CoMnP2 (Pmn21), (010) surface, 10.2 Å film; PBEsol (remark: doubtful); workfunction 4.93 eV
CaSb2, (010) film, about 9 Å thick, with Eu for the outermost Ca; r²SCAN; workfunction 3.70 eV
orthorhombic Co-Fe compound CoFe (010) (#65), 6.0 Å thick film; LDA; workfunction 5.25 eV
monoclinic Ge2 Pb1 Si1 (010) (#8), 6.3 Å thick film; PBE; workfunction 4.17 eV
trigonal I1 P1 Zr1 (#156), two-dimensional (2D) nanosheet, 3 layers thick; LDA (remark: doubtful); workfunction 6.46 eV
NbWO4 (niobium tungsten oxide), (100)-oriented slab, film thickness ca. 11 Å, Miller indices {110} in the underlying tetragonal lattice, Se substitution at the outermost O positions; PBE; workfunction 4.55 eV
IrPtGeSi (Pmn21), (010) surface, 11.0 Å film; r²SCAN; workfunction 4.87 eV
alpha-silver gallium oxide (10-10), 3.5 Å thick film; r²SCAN; workfunction 6.00 eV
monoclinic Zr2TiNbN4 (zirconium titanium niobium nitride) (#12), (010) surface, 7.9 Å thick film; PBEsol; workfunction 2.69 eV
orthorhombic Ta-Mn compound TaMn (100) (#65), 11.1 Å thick film; r²SCAN (remark: doubtful); workfunction 3.58 eV
WReS4 (Cm), sheet, 2 layers; LDA+SOC; workfunction 4.57 eV
rhombohedral Al1 C1 Si1 Ta1 (11-20) (#160), 7.6 Å thick film; PBEsol; workfunction 4.14 eV